First-principles data

Crystal	Symmetry	Case	Theory	Remark	Result
CH2CH* fragmentation step giving CH2* + CH* on an Mo(321) slab	-	-	RPBE//rev-vdW-DF2	the barrier may be too low, as DFT didn't follow the whole path	activation barrier from the adsorbed reactant 0.79 eV
Al3Nb	I4/mmm	0.2 at.% excess Nb, D022 structure	r2SCAN + dilute-defect thermodynamics	this method missed its lab check on diffusion in compounds; a lower path may exist	effective activation energy at 300 °C of diffusion by the divacancy, formation plus migration (along c) 8.21 eV
binding of Cl⁻ to [Cd(H2O)7]²⁺ in water to give [CdCl(H2O)5]⁺ and 2 H2O	-	-	r2SCAN-D4/SMD//B3LYP-D4 with 12 explicit outer waters	the same calculation in ωB97M-V/SMD missed its lab check; the method's mean absolute error on like measurements is 1.9 log units	log10 of the binding constant at 25 °C 3.5
near-interface oxygen vacancy in a-ZrO2/a-Al2O3	-	layer: amorphous ZrO2, distance from interface 1: 4.2 Å, bonded atoms: 3 Zr	HSE06	one site in one model; the glass itself may hold the carrier; a nearby site is lower; a lower state of another sort isn't counted; a lower structure may be missing; this method missed its lab check	transition level above valence band of amorphous ZrO2 (+2/+1) 4.22 eV; transition level below conduction band of amorphous ZrO2 (+2/+1) 0.85 eV; transition level above valence band of amorphous Al2O3 (+2/+1) 4.25 eV; transition level below conduction band of amorphous Al2O3 (+2/+1) 1.19 eV
reaction Ru(cod)* + O* → Ru(cyclo[CCH2CH2CHCHCH2CH2CH])* + OH* on Ru(0001)	-	cod: 1,5-cyclooctadiene	harmonic transition-state theory on rev-vdW-DF2	this method missed its lab check on barriers	log10 of the forward rate constant in s⁻¹ (200 °C, per site at unit coverages) 1.7; log10 of the forward rate constant in s⁻¹ (300 °C, per site at unit coverages) 3.7; log10 of the forward rate constant in s⁻¹ (400 °C, per site at unit coverages) 5.0; log10 of the backward rate constant in s⁻¹ (300 °C, per site at unit coverages) 5.5
Mg-Si co-doped wurtzite AlN with 4.17% Mg and 4.17% Si on the cation sites	-	0 GPa, one Al44Mg2Si2N48 quasirandom supercell, lowest of the unconstrained ferroelectric switching paths found, 48 formula units	LDA	not checked against measurements	switching barrier 92.1 meV per formula unit
amorphous InGaZnO4	-	O atom (bonded to 2 In, 1 Ga and 1 Zn at 1.86 to 2.33 Å), defect-free, quenched sample 2	HSE06 on r2SCAN geometries	such values missed their lab check; a learned potential made the glass	quadrupole coupling C_Q of ¹⁷O 1.83 MHz
amorphous HfO2 with 6.7 OH per nm²	-	C atom (bonded to 3 H and C; one of 4 alike) of intact adsorbed Si(OEt)4, coverage 0.84 per nm²	HSE06 ΔSCF on r2SCAN+rVV10 geometries	not checked against measurements; one small patch, and a learned potential made the glass; a bond of the surface opens	core-level C 1s binding-energy shift (relative to C bonded to 3 H and C in gaseous Si(OEt)4) -0.70 eV
elemental silicon	-	single vacancy (VSi), charge +1, spin 1/2, about D2d symmetry, nucleus: Si with 3 Si at 2.34 to 2.40 Å, with the most spin, mean of 4 alike	HSE06	the ground state is unsure; may not be the lowest state of this charge; not fully relaxed; not the lowest state that a search found; the isotropic part lacks core polarization	principal ²⁹Si hyperfine value (smallest in size) -95.1 MHz; principal ²⁹Si hyperfine value (middle in size) -97.1 MHz; principal ²⁹Si hyperfine value (largest in size) -147 MHz
a free-standing (010) film of 5 cation layers cut from θ (C2/m) Al2O3	-	indexed on a 11.8 × 2.9 × 5.6 Å cell, bare	one-shot HSE06 on r2SCAN+rVV10 orbitals and geometries	not checked against measurements; it may have no barrier to the lower form; only metastable; the k-mesh can miss a band edge	electron affinity (from the bulk band edge, face with the higher vacuum level) 2.59 eV; electron affinity (from the bulk band edge, face with the lower vacuum level) 1.66 eV
gas-phase reaction AlH3 + H2O → AlH2(OH) + H2	-	-	transition-state theory on r2SCAN-D4//PBE0-D3(BJ)	not checked against measurements; the reactants first form a complex; the barrier from the reactants' complex may be much higher	log10 of the rate per molecule in s⁻¹ under 100 Pa of the co-reactant (400 °C) 6.8
NH adlayer on the Cu(111) surface	-	A = 0.9 nm²	RPBE//rev-vdW-DF2	at best metastable in rev-vdW-DF2	mean formation energy per adsorbate (15.5 per nm², against NH3(g) and H2(g)) 2.83 eV